Ti<sub>4</sub>TaCo<sub>3</sub> [P4/mmm] by r²SCAN => formation enthalpy -0.21 eV/atom
Sn2GeSi7 [R3m] by GGA-PBEsol => formation enthalpy 0.11 eV/atom
CdHgBe<sub>5</sub>S<sub>7</sub> [R3m] by r²SCAN => formation enthalpy -0.92 eV/atom
W<sub>2</sub>NbSb [P4<sub>2</sub>/mmc] by SCAN (remark: doubtful: it includes the strain energy of another functional's geometry) => formation enthalpy 0.18 eV/atom